First-principles data

MoRh3Al2 in No. 123
functional: r2SCAN meta-GGA
volume per atom: 13.6 Å³/atom

MgSc2Si2 in P4/mbm
functional: LAK
volume per atom: 18.7 Å³/atom

La3PtCu in C2/m
functional: PET-MAD-S 1.6 (machine-learned potential)
volume per atom: 28.5 Å³/atom

RbK2I3 in P-3m1
functional: DFT (PBEsol)
volume per atom: 44.8 Å³/atom